Within WC, InCu₄Sr in F4̄3m (fixed CaCu₄In cell) is found to have a density of states within about 0.2 eV of the Fermi level of 0.440 states/eV per atom.
ZnNa₂KH₅ in Immm was studied in TASK, where its hole mass (harmonic mean over directions) equals 0.613 m_e.
Within DFT (PBEsol), Zn₄CaSe₄Te in Imm2 is found to have a volume of 25.5 Å³/atom.
Sr6Mg3Zn2Cu in Cmmm was studied in r2SCAN+D4 (remark: doubtful: it includes the strain energy of another functional's geometry), where its energy of formation equals -0.04 eV/atom.
Within B3PW91, PbSi₅ in C2/m (biaxially strained by +1.2% in the (001) plane) is found to have a theoretical band gap of 1.05 eV.
Within r2SCAN meta-GGA, MoWTa₂ in F4̄3m is found to have a lattice constant a of 6.449 Å, a density of 15.89 g/cm³ and a mean distance to the nearest neighbour of 2.792 Å.
Within MACE-MPA-0+D3(BJ) (machine-learned potential), Ca₂BaSeO₆ in R3̄ is found to have a volume of 14.4 Å³/atom.
Within PET-OMat-S (machine-learned potential), BiO₂ in C2/c (uniaxial strain ∥ [100]: -2.4%, transverse dimensions constant) is found to have a lowest optical phonon at the zone centre (negative if imaginary) of 52.97 cm⁻¹.
Within HSE12s, HfTiGe in I4/mmm is found to have a density of states within about 0.2 eV of the Fermi level of 0.773 states/eV per atom.
Within MACE-MPA-0 (machine-learned potential), Ru2RhNiAl4 in Pmm2 is found to have a shear modulus (Hill average) of 109.5 GPa, a Young's modulus (Hill average) of 275.5 GPa, a Poisson's ratio (Hill average) of 0.258, a longitudinal speed of sound in a polycrystal of 6.730 km/s, a transverse speed of sound in a polycrystal of 3.844 km/s and an elastic Debye temperature of 538.0 K.
Within DFT-LDA, ZnW₂O₄ in Fd3̄m is found to have a density of states within about 0.4 eV of the Fermi level of 0.376 states/eV per atom.
Within MS-PBEl, MoV₃S₅Se₃ in P3m1 is found to have a density of states within about 0.4 eV of the Fermi level of 0.188 states/eV per atom, a spin polarisation near the Fermi level of -47.06 % and a largest spin moment on one atom of 1.012 μB.
BiRb₃F₆ in R3 was studied in r2SCAN meta-GGA, where its theoretical band gap equals 5.35 eV.
SrNa₂SiO₄ in I4̄2m was studied in DFT-LDA, where its theoretical band gap equals 4.05 eV.
BeLi₂SiTe₄ in I4̄ (P = 2 GPa) was studied in r2SCAN meta-GGA, where its lowest optical phonon at the zone centre (negative if imaginary) equals 53.56 cm⁻¹, its mean electronic relative permittivity equals 6.466, its long-wavelength refractive index (mean over directions) equals 2.543 and its birefringence (extraordinary less ordinary index) equals 0.068.
Nb in Fddd was studied in PBEsol+DMFT, where its largest lasting moment of a d shell in the paramagnet equals 0.104 μB, its largest instantaneous moment of a d shell equals 1.735 μB and its mass enhancement of the quasiparticles equals 1.113.